Compound  Case  Method  Remark  ΔE_ads (negative means binding) [eV]
F2 on an amorphous SiO2 film surface with [OH] = 4.1 nm⁻²  0.69 intact molecules per nm²  rev-vdW-DF2//r2SCAN+rVV10  the same calculation in r2SCAN+rVV10 missed its lab check; one small patch, and a learned potential made the glass; the surface is metastable, as it has a lower form; at best metastable, as a reacted form is lower in r2SCAN+rVV10  -0.38
ZrCl4 on a Si(100)-(2×1) slab whose dimers each hold one OH and one H, with all OH on the same side of the row  0.85 intact molecules per nm²  ωB97M-V//r2SCAN+rVV10  not checked against measurements  -1.47